pseudomorphic Ru/Rh(110)
functional: rev-vdW-DF2
remark: the same calculation in r2SCAN+rVV10 missed its lab check on wetting
energy cost per film atom of growing monolayer 1 from strain-free bulk metal (negative when wetting is favoured): 0.43 eV
formation energy per atom of monolayer 2 relative to the unstrained bulk metal: 0.03 eV
formation energy per atom of monolayer 3 relative to the unstrained bulk metal: 0.09 eV
surface energy change Δγ at 1 ML, with the film metal referenced to its bulk: 0.67 J m-2
first-layer binding energy per atom with respect to isolated gas-phase atoms (positive if bound): 6.73 eV
overlayer-to-subsurface energy difference per atom, E_sub − E_surf, for the first ML capped by one substrate layer: -0.35 eV

a-Si3N4 (4.3 F nm⁻², 4.3 NH nm⁻²), etch step (*N)2SiF2 + CH3F(g) → (*N)SiF3 + *N(CH3) (CH3F breaking the Si-N back bond; once the site has reacted with 1 HF), at the silicon atom that originally has 1.58 and 1.58 Å Si-F bonds and 1.72 and 1.74 Å Si-N bonds, losing the 1.72 Å bond, 1.16 nm² per cell
functional: r²SCAN+rVV10
remark: one patch of a glass that a learned potential made; one site of one small amorphous model; the surface is metastable, as it has a lower form
highest occupied orbital energy of the initial slab on the absolute vacuum scale: -6.28 eV
slab LUMO energy vs. vacuum before the reaction step: -2.10 eV
dipole change Δμ per cell along the outward surface normal (TS minus starting surface): 0.29 e Å
charge q on the reacting N at the TS geometry by Hirshfeld partitioning: -0.30 e

Si0.5Ge0.5(100)-(2×1), with one H on each dimer atom, reaction Mo(CO)6 → Mo(CO)5* + CO, 1.22 nm² cell, gas at 10 Pa
functional: transition-state theory on rev-vdW-DF2//r²SCAN+rVV10
remark: this method missed its lab check on sticking probabilities; one random arrangement of the alloy
log10 of the net rate per site in s⁻¹ at 150 °C, ignoring competing reactions: -11.7
log10 of the net rate per site in s⁻¹ at 250 °C, ignoring competing reactions: -9.3
log10 of the net rate per site in s⁻¹ at 350 °C, ignoring competing reactions: -7.7
log10 of the net rate per site in s⁻¹ at 450 °C, ignoring competing reactions: -6.4

[In(HSO4)(H2O)5]²⁺(aq), octahedral, singlet, ligand bound by 1 sulfuryl O, protonated at sulfuryl O; ligand, in any protonation state: sulfate
functional: ωB97M-V/SMD//B3LYP-D4 with no outer waters
energy of the highest occupied molecular orbital: -11.376 eV
LUMO energy level (E_LUMO, potentially a diffuse state): -0.183 eV
implicit-solvent free energy of solvation: -1082.4 kJ/mol
total dipole moment (COM origin): 23.44 D

Al2Cu (I4/mcm), Co-on-Cu substitution, chemical potentials bounded by the elemental phases or spontaneous vacancy formation, competing compounds not considered
functional: optB86b-vdW on r²SCAN geometries
remark: not checked against measurements
solution energy of Co under Cu-rich conditions, relative to bulk Co: -0.73 eV
solution energy of Co under Al-rich conditions, relative to bulk Co: -1.21 eV

ZrN (Fm-3m), neutral vacant N site, chemical potentials bounded by the elemental phases or spontaneous vacancy formation, competing compounds not considered
functional: PBEsol on r²SCAN geometries
remark: not checked against measurements
E_f (Zr-rich): 0.00 eV
E_f (N-rich): 2.97 eV

pair of neutral P atoms in vacuum, head-on impact, CM-frame energies, lowest electronic state obtained
functional: scalar-relativistic Hartree-Fock
remark: not checked against measurements
closest-approach distance at 1000 eV: 0.4182 Å
closest-approach distance at 3000 eV: 0.2515 Å

gas-phase ion-pair formation e⁻ + BMe(OEt) → BMe⁺ + OEt⁻ + e⁻
functional: CCSD(T)//ωB97X-D3(BJ)
remark: not checked against measurements
reaction threshold energy from thermochemistry at 0 K: 11.80 eV

ferroelectric TaLiO3, Ru-on-Li substitution
functional: DD-RSH-CAM
Ru–O nearest-neighbour bond length for charge +2: 2.00 Å
Ru displacement from the ideal lattice site, charge state +2: 0.33 Å
Ru–O nearest-neighbour bond length for charge +1: 2.08 Å
Ru displacement from the ideal lattice site, charge state +1: 0.38 Å
Ru–O nearest-neighbour bond length for charge 0: 2.11 Å
Ru displacement from the ideal lattice site, charge state 0: 0.42 Å

ZrF4 (β polymorph), (100) surface, reaction Zr* + 4 F* + 3 Si(CH3)3(OCH3)(g) → Zr vacancy + ZrF(OCH3)3(g) + 3 SiF(CH3)3(g) at a top Zr atom (originally bonded to 6 F), 1.54 nm² supercell
functional: rev-vdW-DF2//r²SCAN+rVV10
remark: r2SCAN+rVV10 missed its lab check on which materials etch
overall reaction energy per removed atom: 2.32 eV

4H-SiC, vacant Si site complexed with an O interstitial defect, 4H polytype, charge -1, spin 1/2, on the hexagonal site of Si, about Cs symmetry, nucleus: Si with 4 C at 1.87 to 1.90 Å, 4.56 Å from the atom with the most spin, mean of 2 alike
functional: DD-PBE0 on HSE06 geometries
remark: the isotropic part lacks core polarization
²⁹Si a_iso: -10.9 MHz
axial spin-dipolar term b of the ²⁹Si A-tensor (A∥ = a_iso + 2b): -1.29 MHz

an isolated pair of neutral Zr and Cs atoms, lowest electronic state found, spin-unrestricted
functional: scalar-relativistic r²SCAN
net unpaired electron count at an internuclear distance of 1.4 Å: 5
net unpaired electron count at an internuclear distance of 1.5 Å: 5
net unpaired electron count at an internuclear distance of 1.6 Å: 5
net unpaired electron count at an internuclear distance of 1.8 Å: 3
net unpaired electron count at an internuclear distance of 2 Å: 3
net unpaired electron count at an internuclear distance of 2.2 Å: 3